Simulation summary

1. Ba3FeO6Rh in R-3c, rhombohedral: r2SCAN+U distance to the next valence band of its spin 0.00 eV
2. Mg8Au3Bi2 in Cmmm: DFT-r2SCAN resistivity times mean free path along worst axis 37.7 ×10⁻¹⁶ Ω m²
3. AlLi2O4Rh in C2/m, monoclinic: r2SCAN + SOC valence spin splitting 0.00 meV, valence spin splitting coefficient α 0.00 eV Å, conduction spin splitting 0.00 meV, conduction spin splitting coefficient α 0.00 eV Å
4. WRh2Pt in Amm2: DFT-r2SCAN states at the Fermi level per eV per atom of its element (W 5d) 0.58, states at the Fermi level per eV per atom of its element (Rh 4d) 0.76, states at the Fermi level per eV per atom of its element (Pt 5d) 0.43